Simulation summary

Crystal  System  Theory  Remark  Mean optical permittivity
Sr-W co-doped m-ZrO2 (P21/c), 3.12 cat% Sr and 3.12 cat% W  zero pressure, one Zr30SrWO64 SQS  HSE  not checked against measurements  4.53
monoclinic ZrO2 (P21/c) alloyed with Te at 12.5% of the metal sites  zero pressure, one Zr28Te4O64 SQS  r²SCAN+rVV10  not checked against measurements  5.12
HfO2 (polar orthorhombic Pca2₁) doped with Al on 12.5% of the cation sublattice and charge-balanced by vacancies on 3.12% of O sites  zero pressure, one Hf28Al4O62 SQS  HSE  not checked against measurements; a more distorted form of the stress-free polar phase is lower  4.20
t-phase Hf0.5Zr0.5O2 (space group P42/nmc) with 3.12 cation% Sc and 3.12 cation% Ta  zero pressure, one Hf15Zr15ScTaO64 SQS  DFT-LDA  not checked against measurements  5.43
polar o-ZrO2 co-doped on the cation sublattice with Y (3.12%) and Ta (3.12%)  zero pressure, one Zr30YTaO64 SQS  HSE  not checked against measurements  4.68
monoclinic (P21/c) ZrO2 with C on 3.12% of the cation sites  stress-free, one quasi-random Zr31CO64 cell  GGA-PBEsol  not checked against measurements  5.19
tetragonal (P42/nmc) ZrO2 with Ce on 12.5% of the cation sites, with the dopants clustered on neighbouring sites  stress-free, Zr28Ce4O64 cell  GGA-PBEsol  not checked against measurements  5.89
O-deficient, Fe-doped monoclinic HfO2 (P21/c), 6.25% of cation sites holding Fe and 1.56% of O sites empty for charge neutrality  zero pressure, one Hf30Fe2O63 SQS  r²SCAN+rVV10  not checked against measurements  4.67